PET-OMat-S (machine-learned potential) predicts that a neutral Si-on-Sn antisite in SnSiO4 (space group Cmmm) (under -1.5% of biaxial strain in the (010) plane ({110} on the underlying tetragonal axes), 24-atom cell, from the pure elements) has a defect formation energy of -3.46 eV.